r²SCAN-D4/SMD//B3LYP-D4 run on OH⁻ attack on SiH(SiH3)2-H (a cluster representing silicon) with Si–H cleavage in water, 2 additional explicit H₂O, etchant at 1 mol L⁻¹, associative reaction path (remark: this method missed its lab check; no saddle was found, so a constrained structure stands in for it) finished: Gibbs energy of the second transition state relative to the separated reactants (Si-H breaks, 25 °C) = 47.4 kJ/mol
r²SCAN + T-matrix and Boltzmann transport run on diamond (C), Ti_C center, defect charge -1, spin moment 1 μ_B, phonon-electron scattering not included (remark: this method missed its lab check on dopants that give free carriers; leaves out scattering by the defect's spin or reorientation; rough, as it's largely extrapolated to long waves; rough, as its electronic state depends on the k-points) finished: lattice thermal conductivity at 300 K (1e21 defects/cm³) = 128 W/(m K)
optB86b-vdW run on bilayer of boron phosphide on MoSSe (S-Mo-Se from the bottom) in AbA Bc stacking, stacking listed bottom to top, anions in uppercase, layers strained to a common in-plane lattice constant (remark: not checked against measurements; sensitive to the choice of valence shells) finished: interlayer spacing between the facing atomic planes = 3.349 Å
r2SCAN run on amorphous indium gallium zinc oxide with an atomic ratio of In:Ga:Zn = 1:3:6, O atom (bonded to 1 In, 1 Ga and 1 Zn; 2.84 Å from the defect) at an O vacancy with one H 2.9 Å away (charge -1; as H on metal; the missing O was bonded to 1 Ga and 2 Zn; the metals nearest to the vacant site are Ga at 1.5 Å, Zn at 1.7 Å, Zn at 1.8 Å, Zn at 2.7 Å and Ga at 3.3 Å) (remark: such values missed their lab check; a learned potential made the glass; metals trap two of the electrons, and in HSE06 such forms are almost never as stable as charge +1) finished: quadrupole coupling C_Q of ¹⁷O = 4.66 MHz, field-gradient asymmetry η = 0.60
HSE06 run on Hf on Al's site near the interface of amorphous HfO2 on amorphous Al2O3, 1.1 Å into the amorphous Al2O3 from interface 1, at a site bonded to 5 O (remark: one site in one model; the glass itself may hold the carrier; not converged with the cell's size; this method missed its lab check) finished: transition level above valence band of amorphous HfO2 (+1/-1) = 4.87 eV, transition level below conduction band of amorphous HfO2 (+1/-1) = 0.69 eV, transition level above valence band of amorphous Al2O3 (+1/-1) = 4.98 eV, transition level below conduction band of amorphous Al2O3 (+1/-1) = 0.46 eV
PBEsol on HSE06 geometries run on monoclinic ZrO2 (space group P21/c), Al on Zr's site next to Sc on Zr's site, charge -1, spin 1/2, about C1 symmetry, nucleus: Sc with 7 O at 2.06 to 2.37 Å, part of the defect, 2.37 Å from the atom with the most spin (remark: transition-metal guests' couplings missed their lab check; this charge is never the stable one) finished: isotropic ⁴⁵Sc hyperfine coupling a = -7.63 MHz, axial ⁴⁵Sc hyperfine coupling b (A∥ = a + 2b) = 0.32 MHz
harmonic transition-state theory on optB88-vdW//rev-vdW-DF2 run on decomposition of surface-bound Al(CH3)2Cl to surface-bound Al(CH3)2 and Cl on Al-terminated RuAl(100) bearing an EtCp precoverage of 2.5 per nm², periodic surface cell of 1.61 square nanometres (remark: the same calculation in rev-vdW-DF2 missed its lab check on clean surfaces' barriers; the saddle has no imaginary mode on a rigid slab; the layer rearranges into a higher form than its reference, and a lower one may exist; the search may have missed a lower arrangement of the layer; may be too fast, as any rise to the separated fragments isn't counted) finished: log10 of the forward rate constant in s⁻¹ (200 °C) = 11.6, log10 of the forward rate constant in s⁻¹ (300 °C) = 12.1, log10 of the forward rate constant in s⁻¹ (400 °C) = 12.5
r²SCAN+rVV10 run on single Ca atom on freestanding 1T-HfS2 monolayer with one S vacancy in the top S layer, adsorbed from below finished: Bader charge of Ca = 1.52 e, Hirshfeld moment of Ca = 0.04 μB, net spin moment = 2 μB, shortest Ca-S distance = 2.60 Å
rev-vdW-DF2 run on HfH(NH2) adsorbed on Hf/N-terminated HfN(100) (remark: this method missed its lab check) finished: formation energy (against Hf(s) and NH3(g)) = -1.22 eV
binary-encounter-Bethe (BEB) theory on G0W0 levels//ωB97X-D3(BJ) run on gaseous SnMe(OMe), name: methoxo(methyl)tin (remark: not checked against measurements) finished: electron energy at the peak of the ionization cross section = 68 eV
LDA run on Y-substituted AlN in the layered hexagonal phase, kept flat, with Y at 8.33% cation-site occupancy, epitaxially strained to the (0001) plane of the wurtzite phase at -1% biaxial strain, single Al44Y4N48 SQS (remark: not checked against measurements) finished: lattice constant a = 3.118 Å, lattice constant c = 4.511 Å
transition-state theory on rev-vdW-DF2 with r²SCAN+rVV10's prefactor run on single silver adatom supported on monolayer PtS2 in the 1T phase (remark: the same calculation in r2SCAN+rVV10 missed its lab check on barriers; only a scale, as the barrier is under 3 kT) finished: rate per path of hopping in the easiest direction (400 °C) = 7.8e+10 s⁻¹
RPBE run on diffusion of the pair of substitutional As and a vacancy on Si sites along the coherent interface of C54 TiSi2(001) with O-terminated α-quartz SiO2(0001), matched at 1:1 surface cells, rotated by 0.1°, SiO2 strained by -2.9% and -3.4%, with a the shortest axis and c the longest (remark: the same calculation in r2SCAN missed its lab check; an idealized interface) finished: migration barrier (along [110]) = 1.61 eV, migration barrier (in the plane, perpendicular to [110]) = 1.61 eV, migration barrier in the easiest direction minus the bulk's = 0.91 eV, migration barrier in the easiest direction minus the bulk's, plus the segregation energy = -1.49 eV
rev-vdW-DF2 run on 0°-aligned MgCl2 van der Waals bilayer with no lateral offset (AbC AbC), stacking listed bottom to top, anions in uppercase (remark: not checked against measurements) finished: valence band maximum relative to the vacuum above = -8.311 eV, conduction band minimum relative to the vacuum above = -2.562 eV
HSE06 + one-dimensional multiphonon theory run on α-quartz SiO2 (space group P3221), B on Si's site next to interstitial Cu, net spin 1 μB at charge +1 and 0 μB at charge 0 (remark: from an extrapolated curve; depends on where the coupling is taken; such values missed their lab check badly, and real capture can be far faster) finished: direct multiphonon capture cross-section at 300 K (hole capture at charge 0) = 3.2e-19 cm², direct multiphonon capture cross-section at 150 K (hole capture at charge 0) = 1.2e-19 cm², direct multiphonon capture cross-section at 450 K (hole capture at charge 0) = 9.2e-19 cm², direct multiphonon capture coefficient at 300 K (hole capture at charge 0) = 1.8e-12 cm³/s, activation energy of the capture cross-section near 300 K (hole capture at charge 0) = 0.05 eV
harmonic transition-state theory on rev-vdW-DF2 run on reaction IrCl* → Ir* + Cl* on Al/Ir-terminated IrAl(110) precovered with 6.8 Al(CH3) per nm², periodic surface cell of 1.02 square nanometres (remark: this method missed its lab check on clean surfaces' barriers; only an estimate, as no saddle converged) finished: log10 of the forward rate constant in s⁻¹ (200 °C) = -8.1, log10 of the forward rate constant in s⁻¹ (300 °C) = -4.4, log10 of the forward rate constant in s⁻¹ (400 °C) = -1.8
RPBE run on a 4-atom Mg cluster on bare TaC(100), lowest form found, unreacted with the surface (remark: the same calculation in r2SCAN+rVV10 missed its lab check) finished: binding energy per atom against isolated adatoms (positive if bound) = 0.57 eV, energy to detach one atom as an isolated adatom = 0.89 eV, energy per atom relative to the bulk metal = 0.10 eV, binding energy per atom against free atoms (positive if bound) = 1.23 eV, energy to split into adsorbed clusters of 2 and 2 atoms = 1.01 eV
G0W0@ωB97X-D3(BJ)//ωB97X-D3(BJ) run on gaseous SnMe2F2, name: difluorodimethyltin finished: binding energy of occupied level 1 (counted from the highest, with levels of like energy grouped) = 11.3 eV
r²SCAN+rVV10 run on a 6-layer stack of WSe2 in AbA BcB CaC BcB CaC BcB stacking, sites lettered from the bottom, anions in capitals (remark: not checked against measurements) finished: valence band maximum relative to the vacuum above (at Γ) = -5.029 eV, share of the valence band maximum on layer 1 from the bottom = 2 %, share of the valence band maximum on layer 2 from the bottom = 13 %, share of the valence band maximum on layer 3 from the bottom = 31 %, share of the valence band maximum on layer 4 from the bottom = 30 %, share of the valence band maximum on layer 5 from the bottom = 20 %
HSE06 (partly with r²SCAN force constants) + T-matrix and Boltzmann transport run on zinc blende BP (space group F-43m), Mo_B center, zero net charge, N↑ − N↓ = 1 (remark: the same calculation in r2SCAN missed its lab check; leaves out scattering by the defect's spin or reorientation; rough, as its electronic state depends on the k-points; the force constants are rough) finished: threshold defect concentration (lowering the lattice thermal conductivity at 300 K by 10%) = 1.1e+18 cm⁻³, threshold defect concentration (lowering the lattice thermal conductivity at 300 K by 50%) = 2.2e+19 cm⁻³
r2SCAN run on PdSi (space group Pnma), MnP prototype, b < a < c setting, pure shear stress on (001) along [010], other strains free to relax finished: shear modulus (at small strain) = 87 GPa
harmonic transition-state theory on r²SCAN+rVV10//rev-vdW-DF2 run on Cl loss from SiCl2* to give SiCl* and Cl* on the Si-terminated (110) facet of Mo3Si already carrying 14.8 N adatoms per nm², periodic surface cell of 1.35 square nanometres (remark: the same calculation in rev-vdW-DF2 missed its lab check on clean surfaces' barriers; the layer has a lower arrangement that the search missed; the surface itself rearranges; may include a further rebuilding of the surface; any barrier to entering the layer is left out) finished: log10 of the reaction probability per collision from the gas (300 °C, if the layer doesn't block it) = 0.0
LAK on r²SCAN geometries run on amorphous InZnO_x (In/Zn = 1/1), O atom (bonded to 1 In and 3 Zn; 3.49 Å from the defect) at an O vacancy holding one H (charge -1; as H on metal; the missing O was bonded to 1 In and 2 Zn; nearest metals Zn at 1.7 Å, In at 1.9 Å, Zn at 2.0 Å, Zn at 3.1 Å and Zn at 3.4 Å) (remark: such values missed their lab check; a learned potential made the glass; it may ionize in a larger cell; metals trap two of the electrons, and in HSE06 such forms are almost never as stable as charge +1) finished: quadrupole coupling C_Q of ¹⁷O = 3.12 MHz
rev-vdW-DF2 run on Si(111) with every atop Si site capped by one H atom, ordered monolayer of the alkene C8H3F5 (Si-H* + R-CH=CH2 → Si-CH2CH2R*, R = pentafluorophenyl), grafting density 3.91 molecules/nm², 2 per simulation cell (remark: this kind of calculation missed its lab check; such changes were mostly too negative) finished: change in work function on coating (the step in the vacuum level, with no band bending) = 1.01 eV
r²SCAN with half a core hole run on amorphous indium gallium zinc oxide with an atomic ratio of In:Ga:Zn = 3:2:1, O atom (neighbours Ga at 1.88 Å (which has 4 O), In at 2.09 Å (6 O), In at 2.28 Å (5 O)), quenched structure 5, no defects, broadening of 1 eV, energy axis shifted so the ZnO peak matches experiment (remark: such values missed their lab check; a learned potential made the glass) finished: onset of the O K-edge absorption (where the cross-section reaches 0.25 Mb) = 531.49 eV, centroid of the O K-edge absorption (over 528 to 548 eV) = 538.23 eV, peak energy of the O K-edge absorption (1st of 3 peaks) = 534.2 eV, peak energy of the O K-edge absorption (2nd of 3 peaks) = 537.8 eV, peak energy of the O K-edge absorption (3rd of 3 peaks) = 544.2 eV
ωB97X-D3(BJ) run on the reactant complex of the gas-phase abstraction Ir(cod)Cp + CH3 → Ir(cyclo[CH2CH2CHCHCH2CHCHCH])Cp + CH4, doublet; cod: 1,5-cyclooctadiene finished: entropy at 298 K and 1 bar relative to the separated reactants = -98.1 J/(mol K), total Hirshfeld charge on the first reactant's atoms = 0.00 e, net spin population on the first reactant's atoms = 0.02
PBEsol run on Ni (space group Fm-3m), open [11-2] step on the (111) surface, vicinal (243), 7.3 Å terraces, step height 1 ML, no reconstruction, Ni site with CN = 8 for r_cut = 2.94 Å finished: outward displacement from the bulk site (normal to the vicinal surface) = -0.08 Å, mean change in its bond lengths from the bulk = -1.3 %, centre of its occupied d states (relative to the Fermi level) = -1.78 eV, atomic magnetic moment = 0.72 μB
PBEsol on rescaled r²SCAN geometries run on Ta2Si (space group I4/mcm), freestanding 0.41 nm thick membrane with (100) surface orientation, made, 4 atomic planes thick, silicon outermost on each side (remark: not checked against measurements) finished: excess energy over the bulk crystal (0 K, surplus atoms referred to diamond Si) = 1.148 eV/atom, excess energy per nominal surface area (0 K, surplus atoms referred to diamond Si) = 2.38 J/m²
r²SCAN+rVV10 run on isolated slab with 6 metal-atom layers built from bulk ferroelectric Pca21 ZrO2 in the (001) orientation, polar axis along c, 1×2 supercell, positive face with 2 added OH⁻ and negative face with 2 added H⁺, 1 substitutional Al on Zr and 1 interstitial H per 53 Å² cell, dopants in the outermost cation plane on the positive side (remark: not checked against measurements) finished: mean change on doping in the bond vectors of cation layer 1 (counted from the polarization's positive face) = 0.16 Å, mean change on doping in the bond vectors of cation layer 2 (counted from the polarization's positive face) = 0.06 Å, mean change on doping in the bond vectors of cation layer 3 (counted from the polarization's positive face) = 0.02 Å, mean change on doping in the bond vectors of cation layer 4 (counted from the polarization's positive face) = 0.01 Å, mean change on doping in the bond vectors of cation layer 5 (counted from the polarization's positive face) = 0.00 Å, mean change on doping in the bond vectors of cation layer 6 (counted from the polarization's positive face) = 0.00 Å
r²SCAN+rVV10 run on a-SiC:H with 42 at.% H (modeled as Si40C44H60), reaction Si-CH3 + HBr → Si-Br + CH4 of one molecule with one Si-CH3 bond, at one 1.88 Å bond picked for a low transition state, with the attacked Si bonded to 4 C, and the leaving C to 3 H and 1 Si at angles of 106°, 108° and 120° to the bond, at the transition state (remark: the glass is a bond-switching model) finished: imaginary wavenumber with the rest of the glass held still = 490 cm-1, distance from the attacked Si to the leaving C = 2.12 Å, distance from the attacked Si to the molecule's Br = 3.61 Å, distance from the molecule's Br to the transferred H = 1.87 Å, distance from the leaving C to the transferred H = 1.27 Å
LAK on r²SCAN geometries run on amorphous InGaZnO4 quenched at 270 K/ps, In atom (neighbours O at 2.07, 2.13, 2.16, 2.21, 2.33 and 2.34 Å; nearest metal In at 3.03 Å; 5.02 Å from the defect) at an O vacancy holding one H (charge 0; as H on metal; the missing O was bonded to 1 In, 1 Ga and 2 Zn; nearest metals Ga at 1.8 Å, Zn at 1.9 Å, Zn at 2.2 Å, In at 2.4 Å and Zn at 3.4 Å) (remark: not checked against measurements; a learned potential made the glass; it may ionize in a larger cell; the isotropic part lacks core polarization; this form is never the stable one in HSE06) finished: isotropic ¹¹⁵In hyperfine coupling = 60.0 MHz, principal ¹¹⁵In hyperfine value (smallest in size) = 59.3 MHz, principal ¹¹⁵In hyperfine value (middle in size) = 59.4 MHz, principal ¹¹⁵In hyperfine value (largest in size) = 61.4 MHz
LAK on r²SCAN geometries run on diamond (Fd-3m) with Te on 3.12% of the C sites (5.5×10²¹ cm⁻³), periodic array of neutral dopants, at the undoped r2SCAN lattice, site symmetry 3m, no spin-orbit coupling (remark: not checked against measurements; another form is close in energy, and other methods may prefer it; its carriers are neither clearly free nor bound) finished: mean energy of the Te p level in the conduction band (above the valence band edge) = 5.41 eV, bottom of the Te p level in the conduction band (above the valence band edge) = 5.16 eV, top of the Te p level in the conduction band (above the valence band edge) = 5.86 eV, filling of the Te p level in the conduction band = 0.0 %, share on Te of the Te p level in the conduction band = 33 %